Simulation summary

## hexagonal NaCaLuH6 (P-6, #174), at p = 10 GPa
Hartree-Fock results
remark: without LO-TO splitting
maximum zone-center phonon frequency (no LO-TO splitting): 1461 1/cm